Calculated properties

We ran r2SCAN meta-GGA on Ca2ZnIn (P4/mmm) and found that its bare plasma frequency ωpl is 4.43 eV, its root-mean-square Fermi velocity is 6.89 ×10⁵ m/s, its resistivity–mean free path product (ρλ) is 18.8 ×10⁻¹⁶ Ω m², its ωp,min is 3.56 eV, its largest principal value of ωp is 5.79 eV and its best-axis ρλ is 12.2 ×10⁻¹⁶ Ω m².
When triclinic Cd(C₄H₃N₂Cl)₂(SCN)₂ (#2) is calculated with r2SCAN+rVV10, the heat of formation is 0.02 eV atom⁻¹.
When YTaPt2Sn2 (Pmn21) is calculated with r2SCAN meta-GGA, the heat of formation is -0.92 eV atom⁻¹.
We ran r2SCAN meta-GGA on monoclinic La₇Pd₁₇P₁₂ (#12) and found that its P 3p orbital occupancy per atom is 3.6 and its EF-referenced center of mass of the occupied P 3p partial DOS is -4.02 eV.
When cubic K₃TeF (#221) is calculated with r2SCAN+rVV10, the shortest K–F bond length is 2.61 angstrom and the shortest K–Te bond length is 3.69 angstrom.
We ran r2SCAN+rVV10 on orthorhombic K₂UOSe₃ (#71) and found that its volume is 27.7 Å^3/atom.
When rhombohedral LaCu₂Zn (#166) is calculated with r2SCAN meta-GGA, the real relative permittivity (n² − k²) at 633 nm is -8.7 and the imaginary part of the dielectric function at 633 nm is 12.
We ran r2SCAN meta-GGA on tetragonal CaAu₆Ge₂ (#123) and found that its Ge–Ge nearest-neighbor distance is 2.45 angstrom, its shortest Au–Ge bond length is 2.55 angstrom, its Au–Au nearest-neighbor distance is 2.91 angstrom and its shortest Ca–Au bond length is 3.31 angstrom.
We ran r2SCAN+U on RaGd2CoO5 (Immm) and found that its electron effective mass along c is 0.64 m₀, its electron effective mass along a is 1.0 m₀ and its me*[010] is 1.1 m₀.
We ran r2SCAN meta-GGA on Ba2MgH6 (P-3m1) and found that its size of the Mg NMR quadrupolar coupling CQ is 3.80 MHz, its highest Mg NQR frequency is 1.14 MHz, its principal component of the electric field gradient at the hydrogen site is 0.26 ×10²¹ V/m², its ηQ(H) is 0.25, its size of the H NMR quadrupolar coupling CQ is 0.018 MHz and its highest H NQR frequency is 0.015 MHz.
When orthorhombic Ti₃ZnGa₄ (#53) is calculated with r2SCAN meta-GGA, the volume is 15.4 Å^3/atom.
We ran r2SCAN meta-GGA on tetragonal Li₆NI₃ (#87) and found that its mean Bader charge on lithium atoms is 0.89 e, its mean Bader charge on nitrogen atoms is -2.51 e and its mean Bader charge on iodine atoms is -0.94 e.
We ran r2SCAN+rVV10 shifted to the HSE06 gap on tetragonal Cs₃Hg₂Cl₂F₅ (#139) and found that its static refractive index n(0) is 1.71, its optical permittivity ε_opt is 2.94, its refractive index n (λ = 589 nm) is 1.74, its double refraction at long wavelengths is 0.072, its birefringence (λ = 589 nm) is 0.079 and its Abbe no. is 33.
We ran r2SCAN meta-GGA on tetragonal Ba₂Ag₃InGa₄ (#115) and found that its modulus of rigidity is 24.7 GPa, its modulus of elasticity is 64.3 GPa, its transverse contraction ratio is 0.30, its calculated density is 6.87 g/cm^3, its modulus of hydrostatic compression is 54.1 GPa and its A^U is 0.69.
When CaRhBi2 (P4/nmm) is calculated with r2SCAN+rVV10, the unscreened plasma energy of the conduction electrons is 5.74 eV, the minimum unscreened ħω_p over polarizations is 1.72 eV, the lowest bulk plasmon energy is 13.95 eV, the −Re(ε)/Im(ε) at a wavelength of 633 nm is 0.62, the opaque-surface solar absorptance α_sol is 34 % and the VLT (10 nm film) is 35 %.
When Na2Ru2O7 (C2/m) is calculated with HSE06 hybrid DFT, the calculated smallest direct gap is 2.28 eV.